| Crystal | Symmetry | System | Method | Theoretical band gap [eV] |
|---|---|---|---|---|
| CaRhCu4 | F-43m | on the lattice of CaAgCu4 | r2SCAN | 0.00 |
| La3Tl3S3TeSe2 | Cm | +5.4% shear strain between [100] and [010] | DD-r²SCANH | 2.70 |
| AuRh3 | P-6m2, hexagonal | cell parameters taken from IrRh3 | AM05 | 0.00 |
| K2Mg2AsSb | P4mm | - | HSE06 | 1.73 |
| ZnSbAs2 | Cm | - | HSE06 | 0.00 |
| GaAl3SbAs3 | R3m, rhombohedral | - | M08-HX | 3.04 |
| CdHg5Se2Te4 | Cm, monoclinic | 3 GPa | sX-LDA | 0.00 |
| SrPdO3 | C2/m, monoclinic | (010)-plane biaxial strain: +2%, cell clamped out of plane | B3PW91 | 3.28 |
| Nb3W5 | Cmmm, orthorhombic | - | BLYP | 0.00 |
| LaAu2AgAl2 | P-3m1, trigonal | - | PBEsol | 0.00 |
| Al2B3N5 | I-4m2, tetragonal | - | SCAN | 3.04 |
| Pd2Tl3 | P-3m1, trigonal | - | HSE12s | 0.00 |
| Cs3RbAu2Bi2 | Pm, monoclinic | - | PBEsol | 0.84 |
| Ti6InBi | P-6m2, hexagonal | - | HSE03 | 0.00 |
| SiSn | P3m1, trigonal | +1.2% isotropic strain within the (10-10) plane | HSE06 | 0.00 |
| Sr3AsBr3 | Pm-3m | - | DD-r²SCANH | 2.93 |